First-principles data

CdCl₂/MoO₃ van der Waals heterostructure
functional: r2SCAN+rVV10
interlayer dipole step: -0.0124 eV

tetragonal Ba₃SiO₅ (001) on top of cubic BeSe (100), coincidence cell 2
functional: r2SCAN+rVV10
dipole potential step across the interface: -2.64 eV

t-HfO₂ (001) on top of rhombohedral BaNiF₆ (101̄0)
functional: r2SCAN+rVV10
dipole potential step across the interface: 0.506 eV